Simulation summary

Tl2ThI4Br2 [C2/m]; r²SCAN+rVV10; E above hull: 41 meV per atom; cohesive energy (E$_{coh}$): 3.43 eV per atom; density: 5.93 g/cc; ΔH$_{f}$ (incl. SOC): -1.185 eV per atom
Sc2Pd2Au [C2/c]; r²SCAN; calculated band-gap energy (incl. SOC): 0.00 eV
C6H10CoN2O8 [C2/c]; HSE; calculated VBM–CBM gap: 3.59 eV
Pd$_{2}$CuAu [R-3m]; r²SCAN; volume: 14.8 Å3/atom
LiCeSbO [P4/nmm]; r²SCAN; mean atoms-in-molecules (AIM) charge on Li: 0.85 e; mean atoms-in-molecules (AIM) charge on Ce: 2.01 e; mean atoms-in-molecules (AIM) charge on Sb: -1.57 e; mean atoms-in-molecules (AIM) charge on O: -1.30 e
YP$_{5}$O$_{14}$ [C2/c]; r²SCAN with spin–orbit coupling; spin splitting ΔE$_{VB}$: 0.00 meV; valence-band spin-splitting coefficient α: 0.00 eV Å; conduction-band spin splitting Δ$_{c}$: 0.00 meV; SOC-induced spin-splitting parameter α (conduction band): 0.00 eV Å
La$_{2}$Pt$_{3}$Ge$_{4}$Si [P-4m2]; r²SCAN; interband imaginary permittivity ε″ at 0.5 eV: 60; interband imaginary permittivity ε″ at 0.75 eV: 53; interband imaginary permittivity ε″ at 1 eV: 30; interband imaginary permittivity ε″ at 1.25 eV: 29; interband imaginary permittivity ε″ at 1.5 eV: 26; interband imaginary permittivity ε″ at 2 eV: 19
HfCoZn$_{2}$ [Pmmn]; r²SCAN; mean atoms-in-molecules (AIM) charge on Hf: 1.46 e; mean atoms-in-molecules (AIM) charge on Co: -0.77 e; mean atoms-in-molecules (AIM) charge on Zn: -0.34 e
Mg$_{2}$Co$_{3}$P [R-3m]; r²SCAN; real part of the dielectric function at 633 nm: -8.5; imaginary part of the relative permittivity at 633 nm: 23
Sr$_{4}$La$_{2}$MgRu$_{2}$O$_{12}$ [P4/nmm]; r²SCAN; saturation magnetisation μ_0M_s: 0.16 T; electron spin polarisation at ε$_{F}$: -99 %
Eu$_{2}$OsH$_{6}$ [Fm-3m]; HSE; calculated smallest direct band-gap energy E$_{g}$,dir: 2.13 eV
Y$_{4}$C$_{5}$ [Pbam]; r²SCAN; interband imaginary permittivity ε″ at 3 eV: 6.1; interband imaginary permittivity ε″ at 5 eV: 5.6
BaSr2PbS4 [Imma]; r²SCAN+rVV10; electron effective mass: 0.50 m0
TiAuGaAl [Pmmm]; r²SCAN; elastic stiffness C44: 71.3 GPa; elastic stiffness C55: 64.0 GPa; elastic stiffness C66: 75.3 GPa
Ag$_{5}$Sb [Amm2]; r²SCAN; absorption cross section per unit volume of a small sphere in water from 400 to 700 nm: 19 μm²/μm³; absorption cross section per unit volume of a small sphere in water from 700 to 1350 nm: 3.3 μm²/μm³
tetragonal CeTl2Se2Cl2 [I4/mmm]; r²SCAN+rVV10; mean atoms-in-molecules (AIM) charge on Tl: 0.68 e; mean atoms-in-molecules (AIM) charge on Ce: 1.95 e; mean atoms-in-molecules (AIM) charge on Se: -0.96 e; mean atoms-in-molecules (AIM) charge on Cl: -0.69 e
Sr$_{3}$Pt$_{2}$Ge$_{4}$ [C2/m]; r²SCAN; Pt 5d PDOS per atom integrated over occupied states: 9.1; platinum 5d band centre (filled states only, Fermi level at zero): -3.68 eV; Ge 4s PDOS per atom integrated over occupied states: 1.6; germanium 4s band centre (filled states only, Fermi level at zero): -8.58 eV; Ge 4p PDOS per atom integrated over occupied states: 3.2; germanium 4p band centre (filled states only, Fermi level at zero): -2.81 eV
Sc$_{2}$Zn$_{2}$Sn [P4/mbm]; r²SCAN; bare Drude plasma energy: 3.00 eV; lowest plasmon energy: 13.98 eV; −ε$_{1}$/ε$_{2}$ at 633 nm: 0.01; absorptance averaged over the solar spectrum in the opaque limit: 45 %; visible transmittance T$_{vis}$ at a film thickness of 10 nm: 24 %; hyperbolic bandwidth: 0.00 eV
Li$_{2}$TlRhF$_{6}$ [C2/c]; r²SCAN; volume: 13.4 Å3/atom
Fe$_{2}$Ni [Cmcm]; r²SCAN; reflection dip wavelength λ$_{dip}$: 390 nm; reflectance at the dip minimum: 53 %
LaAu$_{2}$In [Pmmn]; r²SCAN; ΔE$_{f}$: -0.77 eV per atom
Ti2AuC [Cmcm]; r²SCAN; absorption cross section per unit volume of a small sphere in water from 400 to 700 nm: 15 μm²/μm³; absorption cross section per unit volume of a small sphere in water from 700 to 1350 nm: 5.4 μm²/μm³
NaTl$_{3}$Mo$_{2}$O$_{8}$ [P-3m1]; r²SCAN; mean atoms-in-molecules (AIM) charge on Na: 0.90 e; mean atoms-in-molecules (AIM) charge on Tl: 0.81 e; mean atoms-in-molecules (AIM) charge on Mo: 2.66 e; mean atoms-in-molecules (AIM) charge on O: -1.08 e
Ra$_{2}$PoBr$_{2}$ [P-3m1]; r²SCAN+rVV10; ΔE$_{f}$: -2.18 eV per atom